DFT results

Formula & Space group & System & Method & Remark & Result \\
\hline
monoclinic ZrO2 & P21/c & Ti on Zr's site next to Y on Zr's site, charge 0, spin 1/2, about C1 symmetry, nucleus: O with 3 Zr at 2.05 to 2.17 Å, 2.7 Å from the atom with the most spin & PBEsol on HSE06 geometries & a lower, rearranged state exists & isotropic part of the ¹⁷O hyperfine tensor -3.32 MHz; ¹⁷O anisotropic HFCC A_aniso (A∥ = A_iso + 2A_aniso) -8.77 MHz; CQ(¹⁷O) -0.56 MHz; spin density integrated over the atom's Voronoi cell 0.056 electrons \\
alpha-quartz GeO2 & P3121 & Y on Ge's site, charge +1, spin 1, about C1 symmetry, nucleus: O with 1 Ge at 1.78 Å, with the most spin & PBEsol on HSE06 geometries & a lower, rearranged state exists; the ground state is unsure & isotropic part of the ¹⁷O hyperfine tensor -11.1 MHz; ¹⁷O anisotropic HFCC A_aniso (A∥ = A_iso + 2A_aniso) -50.2 MHz; CQ(¹⁷O) -9.69 MHz; spin density integrated over the atom's Voronoi cell 0.942 electrons \\
monoclinic HfO2 & P21/c & La on Hf's site next to interstitial Cu, charge +1, spin 1/2, about C1 symmetry, nucleus: O with 1 Cu at 1.91 Å and 3 Hf at 2.13 to 2.20 Å, 1.91 Å from the atom with the most spin & DD-PBE0 on HSE06 geometries & - & isotropic part of the ¹⁷O hyperfine tensor -32.9 MHz; ¹⁷O anisotropic HFCC A_aniso (A∥ = A_iso + 2A_aniso) -17.8 MHz; CQ(¹⁷O) -3.24 MHz; spin density integrated over the atom's Voronoi cell 0.098 electrons \\
alpha-quartz SiO2 & P3221 & N on O's site next to interstitial Li, charge +1, spin 1/2, about C1 symmetry, nucleus: O with 2 Si at 1.60 to 1.62 Å, 2.67 Å from the atom with the most spin & DFT-HSE06 & - & isotropic part of the ¹⁷O hyperfine tensor -2.63 MHz; ¹⁷O anisotropic HFCC A_aniso (A∥ = A_iso + 2A_aniso) -5.14 MHz; CQ(¹⁷O) -5.33 MHz; ηQ 0.20; spin density integrated over the atom's Voronoi cell 0.026 electrons; spin-up minus spin-down s occupation in the atom's PAW sphere 0.001 electrons \\
HfZrO4 & Pc & Al on Hf's site next to Ta on Hf's site, polar orthorhombic phase, Hf and Zr in alternate (001) planes, charge +1, spin 1/2, about C1 symmetry, nucleus: O with 1 Al at 1.96 Å, 1 Hf at 2.05 Å and 1 Zr at 2.19 Å, 2.41 Å from the atom with the most spin & DD-PBE0 on HSE06 geometries & - & isotropic part of the ¹⁷O hyperfine tensor -29.0 MHz; ¹⁷O anisotropic HFCC A_aniso (A∥ = A_iso + 2A_aniso) -26.5 MHz; CQ(¹⁷O) -1.82 MHz; spin density integrated over the atom's Voronoi cell 0.158 electrons \\
HfSiO4 & I41/amd & La on Hf's site next to La on Hf's site, charge 0, spin 1, about C1 symmetry, nucleus: O with 1 Si at 1.60 Å, 1 Hf at 2.11 Å and 1 La at 2.52 Å, 7.0 Å from the atom with the most spin & PBEsol on HSE06 geometries & the defect's images may have set the spin's place & isotropic part of the ¹⁷O hyperfine tensor -2.54 MHz; ¹⁷O anisotropic HFCC A_aniso (A∥ = A_iso + 2A_aniso) -10.8 MHz; CQ(¹⁷O) 3.11 MHz; spin density integrated over the atom's Voronoi cell 0.136 electrons \\
beta-Ga₂O₃ & - & V_Ga center, charge +1, spin 1, on the Ga site with 4 O at a mean 1.84 Å, about C1 symmetry, nucleus: O with 1 O at 1.31 Å and 1 Ga at 2.17 Å, 6.62 Å from the atom with the most spin & PBEsol on HSE06 geometries & a lower, rearranged state exists; the state is in doubt & isotropic part of the ¹⁷O hyperfine tensor -11.8 MHz; ¹⁷O anisotropic HFCC A_aniso (A∥ = A_iso + 2A_aniso) -44.0 MHz; CQ(¹⁷O) 14.3 MHz; spin density integrated over the atom's Voronoi cell 0.528 electrons \\
rutile TiO₂ & - & nearest-neighbor Mg_Ti–Mg_Ti pair, charge -1, spin 1/2, about C1 symmetry, nucleus: O with 3 Ti at 1.90 to 2.01 Å, 2.53 Å from the atom with the most spin & r²SCAN on HSE06 geometries & this charge is never the stable one; in a test radical the isotropic part was over 25% off the all-electron value & isotropic part of the ¹⁷O hyperfine tensor -3.86 MHz; ¹⁷O anisotropic HFCC A_aniso (A∥ = A_iso + 2A_aniso) -2.96 MHz \\
hexagonal La2O3 & P-3m1 & Zr on La's site next to interstitial O, charge +2, spin 1/2, about C1 symmetry, nucleus: O with 1 Zr at 2.10 Å, 1 O at 2.41 Å and 3 La at 2.52 to 2.57 Å, 2.41 Å from the atom with the most spin & PBEsol on HSE06 geometries & - & isotropic part of the ¹⁷O hyperfine tensor -15.9 MHz; ¹⁷O anisotropic HFCC A_aniso (A∥ = A_iso + 2A_aniso) -22.3 MHz; CQ(¹⁷O) -1.55 MHz; spin density integrated over the atom's Voronoi cell 0.147 electrons \\
corundum (Al₂O₃) & - & nearest-neighbor Hᵢ–Hf_Al pair, charge -1, spin 1/2, about C1 symmetry, nucleus: O with 4 Al at 1.84 to 1.98 Å, 3.2 Å from the atom with the most spin & r²SCAN on HSE06 geometries & in a test radical the isotropic part was over 25% off the all-electron value & isotropic part of the ¹⁷O hyperfine tensor -32.6 MHz; ¹⁷O anisotropic HFCC A_aniso (A∥ = A_iso + 2A_aniso) -2.31 MHz \\
MgO & Fm-3m & N on O's site next to interstitial H, charge -1, spin 1/2, about Cs symmetry, nucleus: O with 1 H at 1.98 Å and 6 Mg at 2.05 to 2.19 Å, 1.98 Å from the atom with the most spin & DFT-HSE06 & this charge is never the stable one & isotropic part of the ¹⁷O hyperfine tensor -70.0 MHz; ¹⁷O anisotropic HFCC A_aniso (A∥ = A_iso + 2A_aniso) -15.3 MHz; CQ(¹⁷O) -0.12 MHz; spin density integrated over the atom's Voronoi cell 0.089 electrons; spin-up minus spin-down s occupation in the atom's PAW sphere 0.008 electrons; p-orbital spin population in the atom's PAW sphere 0.074 electrons \\
tetragonal SrTiO₃ & I4/mcm & nearest-neighbor Hᵢ–Mg_Ti pair, charge 0, spin 1/2, about C1 symmetry, nucleus: O with 2 Ti at 1.92 to 2.05 Å and 2 Sr at 2.66 to 2.69 Å, 2.55 Å from the atom with the most spin & DD-PBE0 on HSE06 geometries & this charge is never the stable one; some of the distortion may be the host's own & isotropic part of the ¹⁷O hyperfine tensor -18.5 MHz; ¹⁷O anisotropic HFCC A_aniso (A∥ = A_iso + 2A_aniso) -25.5 MHz; CQ(¹⁷O) -2.70 MHz; spin density integrated over the atom's Voronoi cell 0.156 electrons \\